Computed values

amorphous In-Ga-Zn oxide (In:Ga:Zn = 4:1:1), Ga atom (bonded to 4 O; 2.81 Å from the defect) at an O vacancy holding two H (charge 0; as two H on metals; the missing O was bonded to 3 In and 1 Ga; nearest metals In at 2.2 Å, In at 2.2 Å, In at 2.2 Å, Ga at 2.3 Å and In at 3.1 Å) | HSE06 on r²SCAN geometries (remark: such values missed their lab check; a learned potential made the glass) | NQCC C_Q for Ga-71 13.1 MHz
α-cristobalite SiO2(101) with an F coverage of 4.9 nm⁻², reaction Si* + F* + C2H6(g) → Si(C2H5)* + HF(g) at a top Si atom (originally bonded to 3 O and 1 F), 1.63 nm² cell | HSE06-D3(BJ)//r²SCAN+rVV10 (remark: not checked against measurements) | ΔE_rxn for the ligand-uptake step 1.25 eV
otherwise Cl-terminated Si(001)-(2×1) with rebonded SB steps, reaction H* + H* → H2(g) (recombinative desorption) at two neighbouring rebonded atoms at a step's foot (Si-H and Si-H), 4.73 nm² cell | r²SCAN+rVV10 (remark: this method missed its lab check on barriers) | activation barrier 2.35 eV | reverse barrier from the adsorbed products 0.05 eV | maximum uphill energy along the full pathway through desorption, from any state to any later one 2.35 eV
fluorine–germanium neutral-atom pair in isolation, lowest electronic state found, head-on collision, by centre-of-mass energy | scalar-relativistic LDA (remark: not checked against measurements) | internuclear separation at closest approach for E = 1 eV 1.275 angstrom | internuclear separation at closest approach for E = 3 eV 1.240 angstrom | internuclear separation at closest approach for E = 10 eV 1.153 angstrom | internuclear separation at closest approach for E = 30 eV 1.019 angstrom | internuclear separation at closest approach for E = 100 eV 0.824 angstrom | internuclear separation at closest approach for E = 300 eV 0.613 angstrom
AlOs in Pm-3m, Os-on-Al antisite | r²SCAN + dilute-defect thermodynamics (remark: not checked against measurements; uses lower magnetic states in which it wasn't relaxed) | apparent activation energy of defect formation at 300 °C in the perfectly stoichiometric compound 1.00 eV | apparent activation energy of defect formation at 300 °C for a 0.2 at.% Al excess 2.01 eV | apparent activation energy of defect formation at 300 °C for a 0.2 at.% Os excess 0.00 eV
gas-phase reaction Si(CH3)3(OCH3) + Si(OH)2(OSiH3)2 → Si(CH3)3(OSi(OH)(OSiH3)2) + CH3OH, second reactant: a molecular model of a geminal silanol; surface modeled: silica | ωB97X-D3(BJ) | activation entropy at 298 K and 1 bar relative to the separated reactants on the singlet surface -215.0 J/(mol K) | ΔZPVE from the separated reactants to the singlet TS 5.9 kJ mol⁻¹
reaction SiF3-OSiH3 + HO2⁻ (aq, Si-O cleavage, anion O-O bond kept, SiO2 cluster model), 3 further explicit waters, etchant at 1 mol/L, associative path | r²SCAN-D4/SMD//B3LYP-D4 (remark: this method missed its lab check) | free energy of activation ΔG_act (25 °C, max. rise from reactants or any prior minimum, even off-path) 47.0 kJ mol⁻¹ | log10 of the pseudo-first-order Eyring rate constant per bond in s⁻¹ at 25 °C and 1 mol/L etchant 4.6
a-InZnO (In:Zn = 1:3), Zn atom (bonded to 3 O; to 4 O without the defect; 2.82 Å from the defect) at an O vacancy holding one H (charge -1; as H on metal; the missing O was bonded to 4 Zn; nearest metals Zn at 1.3 Å, Zn at 1.7 Å, Zn at 1.7 Å, Zn at 2.8 Å and In at 3.3 Å) | r²SCAN (remark: such values missed their lab check; a learned potential made the glass; it may ionize in a larger cell; metals trap two of the electrons, and in HSE06 such forms are almost never as stable as charge +1; includes a lasting rearrangement of the glass) | ⁶⁷Zn NMR quadrupolar coupling parameter C_Q 52.9 MHz | asymmetry parameter η of the electric field gradient tensor 0.17
reconstructed hydroxylated hexagonal La2O3(0001) with OH groups after adsorption of 5.0 HF/nm², 1.20 nm² cell | r²SCAN+rVV10 (remark: a rebuilt layer, which a real surface needn't reach; from a provisional projection) | initial-state average ICOHP of the back bonds to La left unbroken, for surface O that gains 1 added H neighbours -2.82 eV | final-state average ICOHP of the unbroken back bonds to La of surface O atoms having 1 added H neighbours -1.79 eV
(110) surface of RuAl with 6.0 terrace Cl per nm², etch step *AlCl + *Cl → AlCl2(g) (the Al is an adatom, and takes Cl from the terrace), 1.00 nm² cell | RPBE//r²SCAN+rVV10 (remark: not checked against measurements; its electronic state is in doubt; r2SCAN+rVV10's magnetism here may be an artefact; the open-shell product is less sure) | net reaction energy after product desorption 2.51 eV | desorption energy of the gaseous reaction product 2.53 eV
CdTe in F-43m, in tension along [100], other stresses relaxed | RPBE (remark: past the first instability in r2SCAN) | Cauchy stress at 47.5% tensile strain 9.81 GPa
4H-silicon carbide in P63mc, F-on-C substitution complexed with a Si-on-C antisite, 4H polytype, charge +3, C1 symmetry, atom: the defect's F, with 2 Si as neighbours | PBEsol at r²SCAN's lattice (remark: the structure may be metastable in r2SCAN) | Einstein wavenumber ν̃_E in the stiffest direction with the remaining atoms held fixed 336 cm⁻¹
aqueous species Pd(C2H7NO)(H2O)2²⁺, square planar, singlet, ligand bound by 1 alcohol OH and 1 amine N, protonated at coordinated alcohol O; ligand, in any protonation state: ethanolamine | ωB97M-V/SMD//B3LYP-D4 with no outer waters | orbital energy of the HOMO -10.650 eV | energy of the lowest unoccupied molecular orbital (which may be diffuse) -0.719 eV | continuum solvation energy -891.0 kJ mol⁻¹ | μ about the COM 4.00 D
monoclinic HfO2 in P21/c, W on Hf's site, net spin 2 μB at charge -2 and 1 μB at charge -3, in a metastable form at charge -2 | HSE (remark: one charge is never the lowest (negative U); the same atoms are lower as another defect; one vibration describes it poorly; such values missed their lab check) | S (q = -2, from the q = -3 geometry) 45 | 1D effective phonon energy ħΩ, charge -2, -2/-3 CCD 24 meV | 1D effective phonon energy ħΩ, charge -3, -2/-3 CCD 30 meV
the reaction CH3CH(CH3)CH3* → CH3C(CH3)CH3* + H* on Si-terminated tetragonal WSi2(112) | harmonic transition-state theory on RPBE//rev-vdW-DF2 (remark: the reactant is unbound in this method, so this means little) | log₁₀ of the forward rate constant k_f (s⁻¹) at 200 °C -4.0 | log₁₀ of the forward rate constant k_f (s⁻¹) at 300 °C -1.2 | log₁₀ of the forward rate constant k_f (s⁻¹) at 400 °C 0.7
(2×2) phase of fcc-site O on Ir(111) at 1/4 ML coverage, S atom (bonded to H and C, and to Ir of the surface) of intact adsorbed MeSH, coverage 0.98 per nm² | r²SCAN on r²SCAN+rVV10 geometries | ground-state QTAIM charge of S 0.18 e | final-state partial charge on S from Bader analysis, including the charge of the core hole -0.05 e | adsorbate's uptake of Bader electrons in response to core ionisation (overstates the charge transfer) 0.63
tungsten (W) in Im-3m, P on W's site at the 1/2⟨111⟩ screw dislocation, Burgers vector 1/2⟨111⟩, line along ⟨111⟩, one defect per 8.2 Å of line | RPBE on PBEsol geometries (remark: the same calculation in r2SCAN missed its lab check) | segregation energy to the dislocation, sign chosen so that positive means attraction 1.17 eV
the gas-phase reaction Ru(tmm)(CO)2 + C6H5OH → RuH(OC6H5)(tmm)(CO)2, second reactant: a molecular model of a phenolic hydroxyl; surface modeled: an oxidised carbon mask, or a resist; tmm: trimethylenemethane | ωB97M-V//ωB97X-D3(BJ) (remark: not checked against measurements; the saddle lies below the product; a lower saddle may exist) | activation enthalpy ΔH‡ at 298 K for the singlet pathway from isolated reactants 81.0 kJ mol⁻¹
Mg-doped wurtzite ZnO with Mg on 16.7% of cation sites, stress-free, one quasi-random Zn40Mg8O48 cell, uniform polarization reversal through the layered hexagonal structure | r²SCAN+rVV10 (remark: not checked against measurements) | polarization reversal barrier 77.3 meV per formula unit | ΔE between final and initial polarization states, E_final − E_initial, with dopants kept on their original sites -0.1 meV per formula unit
helium–iodine neutral-atom pair in isolation, lowest electronic state found, classical scattering by the repulsive part of the potential, by centre-of-mass energy | scalar-relativistic r²SCAN (remark: not checked against measurements) | cross section for momentum transfer at an energy of 100 eV 1.91 Å² | cross section for momentum transfer at an energy of 300 eV 0.957 Å² | cross section for momentum transfer at an energy of 1000 eV 0.378 Å² | cross section for momentum transfer at an energy of 3000 eV 0.141 Å²
a-BN (sp²), one He atom, at one cell's bottleneck, in a ring of 6 B and 6 N atoms, centred 1.81 Å from the nearest atom of the undisturbed glass, closest contact He to N 2.02 Å | r²SCAN+rVV10 (remark: not checked against measurements; the glass is a bond-switching model) | activation energy of permeability (peak of the lowest-barrier path across the glass, gas-phase reference) 1.61 eV | overall diffusion barrier along the optimal minimum-energy path (MEP) through the glass, referenced to the lowest-energy site 1.66 eV | ZPVE contribution to the permeation energy barrier 0.10 eV
amorphous phase of In-Ga-Zn-O with 1:3:2 cation stoichiometry, O atom (bonded to 1 In, 1 Ga and 2 Zn at 1.94 to 2.18 Å), defect-free, quenched sample 2 | r²SCAN (remark: such values missed their lab check; a learned potential made the glass) | ¹⁷O quadrupolar coupling constant C_Q -1.38 MHz | asymmetry parameter η of the electric field gradient tensor 0.53
bare Co(0001), isopropoxodimethylaluminium adsorbed, 0.84 nm² cell | r²SCAN+rVV10 | adsorption-induced change in cell dipole moment, positive with the positive end outward 0.43 e Å | work function change upon adsorption -0.90 eV | shift in the adsorption energy due to zero-point vibrations -0.02 eV | harmonic-limit adsorption entropy at 250 °C, 1 bar -198 J/(mol K)
dissociation of adsorbed CH2CH(CH)O into adsorbed CH2CH(C)O and H on Mo(111) | harmonic transition-state theory on r²SCAN+rVV10//rev-vdW-DF2 (remark: the same calculation in rev-vdW-DF2 missed its lab check on barriers) | log₁₀ of the forward rate constant k_f (s⁻¹) at 200 °C 10.9 | log₁₀ of the forward rate constant k_f (s⁻¹) at 300 °C 11.3 | log₁₀ of the forward rate constant k_f (s⁻¹) at 400 °C 11.5 | log10 of the reverse reaction rate per site in s⁻¹ at unit coverages and 300 °C 3.4
gaseous InHFCl⁻, doublet, anion of: chlorofluorohydridoindium | ωB97X-D3(BJ) | d(In–H) 1.784 angstrom | d(In–F) 2.037 angstrom | d(In–Cl) 2.472 angstrom | ∠Cl–In–F 104 ° | ∠Cl–In–H 107 ° | ∠F–In–H 107 °
reaction Cu(dmap)2* → Cu(CH3N(CH3)CH2CH(CH2)O)(dmap)* + H* on Al-terminated θ-CuAl2(001) precovered with 3.8 CH3 per nm², 1.83 nm² cell, dmap: 1-dimethylamino-2-propoxide | r²SCAN+rVV10//rev-vdW-DF2 (remark: the same calculation in rev-vdW-DF2 missed its lab check on clean surfaces' barriers; the surface itself rearranges; the layer rearranges into a higher form than its reference, and a lower one may exist; the search may have missed a lower arrangement of the layer; it binds differently on the clean surface) | E_TS(covered) − E_TS(clean), both relative to the gas phase -0.26 eV
gaseous GeClBr2, name: dibromochlorogermyl radical | CCSD(T)//ωB97X-D3(BJ) (remark: not checked against measurements) | ionisation energy (vertical) 9.18 eV | IE_ad 8.17 eV | electron affinity (vertical) 3.02 eV | adiabatic electron affinity (AEA) 3.86 eV | vertical detachment energy (VDE) of the anion 4.45 eV
amorphous phase of In-Ga-Zn-O with 10:1:1 cation stoichiometry, O atom (bonded to 4 In; 2.63 Å from the defect) at interstitial H (charge -1; as H on metal; nearest metals In at 1.9 Å, In at 2.2 Å, In at 2.6 Å, In at 3.2 Å and In at 3.3 Å) | r²SCAN (remark: not checked against measurements; a learned potential made the glass; usually not the lowest form at this charge; without the cell's charged background, about 0.2 eV higher per unit of positive charge; with the core hole its sign may differ) | ΔE_B(O 1s, initial state) with respect to the pristine-film O average -0.06 eV | O 1s binding energy shift in the initial-state approximation, relative to the same atom without the defect -0.04 eV
amorphous InGaZnO4 with a low mass density of 5.24 g cm⁻³, O atom (bonded to 2 In and 1 Zn; 3.59 Å from the defect) at an O vacancy holding one H (charge +1; as H on metal; the missing O was bonded to 1 In and 2 Zn; nearest metals In at 1.9 Å, Zn at 2.2 Å, Zn at 2.3 Å, Zn at 3.3 Å and In at 4.1 Å) | r²SCAN (remark: such values missed their lab check; a learned potential made the glass; includes a lasting rearrangement of the glass) | ¹⁷O quadrupolar coupling constant C_Q 2.47 MHz | asymmetry parameter η of the electric field gradient tensor 0.63
lithium–strontium neutral-atom pair in isolation, lowest electronic state found, spin-unrestricted | scalar-relativistic ωB97M-V (remark: unlike r2SCAN's) | number of spin-up minus spin-down electrons with the atoms 0.7 Å apart 1 | number of spin-up minus spin-down electrons with the atoms 0.8 Å apart 1 | number of spin-up minus spin-down electrons with the atoms 0.9 Å apart 1 | number of spin-up minus spin-down electrons with the atoms 1 Å apart 1 | number of spin-up minus spin-down electrons with the atoms 1.1 Å apart 1 | number of spin-up minus spin-down electrons with the atoms 1.2 Å apart 1
intermediate of the gas-phase abstraction RuCl2(CO)3 + H → RuCl(CO)3 + HCl, doublet, with both the old and the new bonds, off the path | PW6B95-D3(BJ)//ωB97X-D3(BJ) (remark: not checked against measurements) | ΔH_298 with respect to the isolated reactants -175.2 kJ mol⁻¹
Au in Fm-3m, free-standing 3.1 nm thick (111) film, 13 atomic layers, 300 K, current along [10-1] | r²SCAN (remark: not checked against measurements) | G_ball/W 35.9 G₀/nm | ballistic conductance per unit cross-sectional area 0.898 ×10¹⁵ S/m² | conductance per unit cross section relative to bulk in the ballistic limit 0.996 | electrical conductivity normalized to the bulk value for the same constant relaxation time 0.952